At the r²SCAN+rVV10 level, the reaction P(SiH3)3(g) → P(SiH3)2* + SiH3* (dissociative adsorption) at the two atoms of one dimer (bare Ge and bare Ge) on otherwise hydrogen-terminated Ge(001) 2x1 surface (2.56 nm² slab cell) (remark: not checked against measurements) shows an E_ads before reaction (negative = bound) of -1.35 eV and an E(product) − E(separated reactants) of -2.08 eV.
According to rev-vdW-DF2//r²SCAN+rVV10, the etch step (*N)2SiF2 + HCl(g) → (*N)SiClF2 + *NH (HCl breaking the Si-N back bond; once the site has reacted with 1 HF) on amorphous Si₃N₄ slab bearing 4.3 NH₂ and 4.3 NH per square nanometer of surface (fourfold-coordinated Si, initially 1.59/1.60 Å from its F neighbors and 1.71/1.73 Å from its N neighbors, 1.71 Å bond dissociates, 1.16 nm² simulation cell) (remark: not checked against measurements; a proton is already shared or passed in the adsorbed state; one patch of a glass that a learned potential made; one site of one small amorphous model; the surface is metastable, as it has a lower form) has an adsorption energy E_ads before reaction (negative = exothermic) of -0.95 eV.
According to r²SCAN+rVV10, the reaction GeH4(g) → GeH3* + H* (dissociative adsorption; GeH3 goes to the In atom and H to the P atom) at two bonded surface atoms (bare In and bare P) on clean InP(110) (1.47 nm² cell) (remark: not checked against measurements) has an E_ads before reaction (negative = bound) of -0.37 eV, an E(product) − E(separated reactants) of -0.41 eV and an energy of the product at the best site found, relative to the separated reactants of -0.84 eV.
According to HSE06-D3(BJ)//r²SCAN+rVV10 with a CCSD(T) cluster correction, the reaction O-Si(SiCl3)Cl2* + glycol → O-Si(SiCl3)Cl(OCH2CH2OH)* + HCl (co-reactant's ligand exchange; following O-H* + Si2Cl6 → O-Si(SiCl3)Cl2* + HCl; the grafted Si is bonded to one O of the surface; SiCl3 = trichlorosilyl) on (101)-oriented alpha-cristobalite SiO₂ with a silanol number of 4.9 OH/nm2 (all single silanols) (periodic cell with a 1.63 nm² cross section) (remark: not checked against measurements) has an adsorption energy E_ads of the reactant (negative = exothermic) of -0.99 eV, a ΔE_rxn (separated reactants → separated products) of -0.41 eV, a ΔE (separated reactants → adsorbed products, before desorption) of -0.86 eV and an energy change on desorption of the product molecule (adsorbed → gas) of 0.45 eV.